Calculated properties

With r2SCAN, we obtain for La2Lu3Pd2Ag2 in I4mm, No. 107 (remark: the magnetic order is undecided) a net spin moment of 0.00 μB per atom.

With HSE06, we obtain for ZrSn6F16 in C2/c, No. 15 a calculated minimum direct band gap of 5.00 eV.

Calculations on CsYCdSe3 in Cmcm, No. 63 with r2SCAN with independent particles and HSE06's gap, at long wavelengths yield a long-wavelength birefringence in the independent-particle approximation of 0.126 and an index of refraction n(λ → ∞) at the independent-particle level of 2.28.

Calculations on KGeP in P63mc, No. 186 with r2SCAN+rVV10 yield a net spin moment of 0.00 μB per atom.

Calculations on Sc(CN2)F in Pmmm with r2SCAN, of the electrons alone, at long wavelengths yield an index of refraction of 1.901 and a birefringence magnitude of 0.743.

Calculations on YIr2Si2 in I4/mmm, No. 139 with PBEsol yield a resistivity ρ at 300 K of 17.5 μΩ cm.

Calculations on GdMn2H6 in F-43m, No. 216 with r2SCAN yield a net spin moment of 0.00 μB per atom.

Calculations on RaAsS3 in P21/c, No. 14 with r2SCAN+rVV10 yield a dn_avg/dP of 60.52 10⁻³ per GPa, a largest stress-optical coefficient of 34.29 per TPa, a maximum M_2 (longitudinal acoustic mode) of 203.8 10⁻¹⁵ s³/kg and a max. Brillouin FOM (n⁷p²/ρv) of 2389.5 10⁻⁹ m² s/kg.

Calculations on NbRu2 in Immm, No. 71 with PBE yield a formation energy per atom of 0.00 eV atom⁻¹.

With r2SCAN+rVV10, we obtain for ThPCl in P4/nmm a volume of 27.8 Å^3/atom.

With r2SCAN+rVV10, we obtain for lead chloride iodide in P-62m, No. 189 a density of 6.91 g/cc, an energy relative to competing phases of 28 meV/atom and an E_coh per atom of 3.03 eV atom⁻¹.

With linear response in PBEsol, we obtain for ThPo in Pm-3m, No. 221 an electron-phonon mass enhancement parameter λ of 0.11.

With r2SCAN, we obtain for AgAsS2 in Cmc21 a high-frequency dielectric constant of 10.25.

Calculations on Ho3GaC in Pm-3m with r2SCAN yield a volume of 22.2 Å^3/atom.

With AMSET in r2SCAN with spin-orbit coupling, we obtain for Ra2Pb(BO3)2 in C2/m, No. 12 (temperature: 300, carriers: holes, doping: 19) a thermoelectric power from AMSET for 10¹⁹ holes/cm³ at 300 K of 388 μV/K.

Calculations on Sc4Zr4Pt7Cu in P-43m, No. 215 with r2SCAN yield a solar absorptivity of a planar surface of 38 %, a quasi-static Q_LSPR (−ε_1/ε_2) at 633 nm of 0.78, a R at 633 nm of 62 %, a visible light transmission (VLT) at 10 nm film thickness of 49 %, a reflectivity difference ΔR between polarisations at λ = 633 nm of 0 points and an ω_p,mid/ω_p,max (principal values) of 1.

With r2SCAN+rVV10, we obtain for NaCl-type cesium fluoride a wavenumber of the softest optical phonon of 136 cm⁻¹ and a negative-permittivity bandwidth in the 30–330 cm⁻¹ range of 111 cm⁻¹.

Calculations on BaLaPt2 in P21/m with r2SCAN with the coupling to phonons yield a linear specific heat coefficient at the r2SCAN level of 5.97 mJ/(mol K²).

With PBEsol, we obtain for LiSc2Al in Fm-3m, No. 225 a logarithmic average phonon frequency ω_log of 22.4 meV and a product λ⟨ω²⟩ of EPC constant and mean square phonon frequency of 152 meV².

With a calculation of effective masses (r2SCAN on HSE06's structure, without spin-orbit coupling), we obtain for lutetium pyrosilicate in C2/m, No. 12 an average hole effective mass of 3.75 m0, a DOS effective mass of electrons m_de of 0.49 m0, a lightest principal electron mass of 0.47 m0, a heaviest principal electron mass of 0.51 m0, an energy of the next band above the CBM at the same k-point, relative to the CBM of 1.62 eV and a density of states effective mass of holes m_dh of 4.69 m0.

With PBE, we obtain for Fe3Pd2Zn in P-3m1, No. 164 a volume of 13.5 Å^3/atom.

Calculations on PbZnTe2 in P3m1, No. 156 with r2SCAN+rVV10 (remark: without LO-TO splitting) yield a top zone-centre optical mode of 171 cm⁻¹.

With HSE06 with spin-orbit coupling, we obtain for TlBiO2 in P2, No. 3 a HSE06 spin splitting at the valence band maximum of 18 meV and a valley splitting at the valence band maximum (HSE06) of 18 meV.

With G0W0 with spin-orbit coupling, we obtain for Te2SO7 in Pmn21, No. 31 a calculated band gap E_g of 5.59 eV.

With r2SCAN, we obtain for Lu2(O2)F4 in P-1, No. 2 a net spin moment of 0.00 μB per atom.

With r2SCAN, we obtain for LiRu2B2 in I41/amd, No. 141 a calculated band gap E_g of 0.00 eV.

With r2SCAN, we obtain for Na3GaAl2F12 in C2, No. 5 (remark: without LO-TO splitting) a top zone-centre optical mode of 697 cm⁻¹.

Calculations on RuPdB2 in P-6m2, No. 187 with PBE yield a density of 8.96 g/cc, an energy relative to competing phases of 139 meV/atom, an E_coh per atom of 5.91 eV atom⁻¹ and a total DOS at the Fermi energy of 0.16 per eV per atom.

Calculations on ZrTiGeO6 in P312, No. 149 with r2SCAN yield a volume of 10.8 Å^3/atom.

With r2SCAN, of the electrons alone, at long wavelengths, we obtain for Ca3Sc2Ti3O12 in R3, No. 146 an index of refraction of 2.129 and a birefringence magnitude of 0.160.

With r2SCAN+rVV10 with independent particles and HSE06's gap, where absorption reaches 1 per μm, we obtain for ZnAl3HfN5 in R3m, No. 160 an optical absorption edge taken at α = 1 μm⁻¹ of 0.76 eV.

Calculations on Zr3Nb2Pb3As in P63/mcm with a learned potential, at 300 K with vibrations, on a structure that the potential relaxed and DFT didn't yield a MLIP atomic volume at 300 K with phonon contributions of 20.65 Å^3/atom.